Simulation summary

| Formula | Symmetry | Case | Theory | Result | experimental value |
|---|---|---|---|---|---|
| NiPtAg2 | P3m1, #156 | - | SevenNet-0 (machine-learned potential) | lowest optical phonon at the zone centre (negative if imaginary) 39.89 cm⁻¹ | - |
| SiGe | R3m, #160 | +1% (0001) biaxial strain | GFN1-xTB (tight binding) | lowest optical phonon at the zone centre (negative if imaginary) 72.48 cm⁻¹ | - |
| PbSi2CGe2 | P3m1, #156 | - | PBE | lowest optical phonon at the zone centre (negative if imaginary) 57.54 cm⁻¹ | - |
| SiO2 (silica) | R32, #155 | - | PBE | lowest optical phonon at the zone centre (negative if imaginary) 54.45 cm⁻¹; mean electronic relative permittivity 2.114; long-wavelength refractive index (mean over directions) 1.454; birefringence (extraordinary less ordinary index) 0.017 | SiO2 (phase not stated): electronic permittivity 2.3 (from n squared); SiO2 (quartz (amethyst), P3121): size of the birefringence 0.009 (single crystal); SiO2 (quartz, P3121): refractive index 1.553 (at 589.3 nm, 293 K) |